Computed values

PBEsol gives Ag in an interstitial position (Ag_i) in aluminium arsenide (in the lowest form on its migration path) (remark: a rival form or path lies close; not checked against measurements) a one third of the trace of the isotropic elastic dipole tensor, Tr(P)/3, in the +1 charge state with the Fermi energy at the valence-band edge (positive if the defect expands the lattice) of 5.9 eV. HSE06 predicts that a W atom occupying a Si lattice site (W_Si) in zinc-blende Si0.5Ge0.5 (an ordered alloy, in its lowest form at each charge) (remark: not checked against measurements) has an isotropic elastic dipole in charge state 0 (positive for lattice expansion) of 3.9 eV. HSE06 predicts that a Ni atom occupying a Mg lattice site (Ni_Mg) in magnesium monoxide (in its lowest form at each charge) (remark: the supercell may bias an open shell's anisotropy; not checked against measurements) has an isotropic elastic dipole in charge state 0 (positive for lattice expansion) of -0.6 eV. r2SCAN predicts that K in an interstitial position (K_i) in indium monophosphide (in the lowest form on its migration path) (remark: this method missed its lab check) has a one third of the trace of the isotropic elastic dipole tensor, Tr(P)/3, in the +1 charge state with the Fermi energy at the valence-band edge (positive if the defect expands the lattice) of 11.4 eV. HSE06 gives Be on Ga's site in zinc-blende GaSb (F-43m) (in its lowest form at each charge) (remark: not checked against measurements) a one third of the trace of the isotropic elastic dipole tensor, Tr(P)/3, in the -1 charge state with the Fermi energy at the valence-band edge (positive if the defect expands the lattice) of -5.6 eV. r2SCAN gives Sn on B's site in cubic BAs (F-43m) (in its lowest form at each charge) (remark: not checked against measurements) a one third of the trace of the isotropic elastic dipole tensor, Tr(P)/3, in the +1 charge state with the Fermi energy at the valence-band edge (positive if the defect expands the lattice) of 22.0 eV. r2SCAN gives a S atom occupying an As lattice site (S_As) in gallium monoarsenide (in its lowest form at each charge) a one third of the trace of the isotropic elastic dipole tensor, Tr(P)/3, in the +1 charge state with the Fermi energy at the valence-band edge (positive if the defect expands the lattice) of -0.8 eV. r2SCAN gives a Ge atom occupying a Zn lattice site (Ge_Zn) in zinc monoselenide (in its lowest form at each charge) (remark: not checked against measurements) an isotropic elastic dipole in charge state 0 (positive for lattice expansion) of 6.4 eV. HSE06 gives the S–Zn complex (S_Si–Zn_Si) in elemental silicon (in its lowest form at each charge) an isotropic elastic dipole in charge state 0 (positive for lattice expansion) of 0.7 eV. HSE06 predicts that Ge on Cd's site in zinc-blende CdTe (F-43m) (in its lowest form at each charge) (remark: not checked against measurements) has a one third of the trace of the isotropic elastic dipole tensor, Tr(P)/3, in the +2 charge state with the Fermi energy at the valence-band edge (positive if the defect expands the lattice) of 1.3 eV. DD-r²SCAN gives the N–Si complex (N_P–Si_Ga) in gallium monophosphide (in its lowest form at each charge) (remark: not checked against measurements) an isotropic elastic dipole in charge state 0 (positive for lattice expansion) of -13.4 eV.